B2 CaO / AFQMC / cohesive energy 5.000 eV atom⁻¹; vs measured: CaO (Fm-3m): cohesive energy 1061 kJ/mol (atomization energy of the solid, per formula unit)
BaNiP2V (I-4m2) / TM / net magnetization 0.20 μ_B/atom